## Hf3TiC2S2 (space group P-3m1)
OFR2 results
remark: doubtful: the average over energy may be far from the value at the Fermi level itself, and can even change the other way
density of states within about 0.4 eV of the Fermi energy: 0.226 states/eV per atom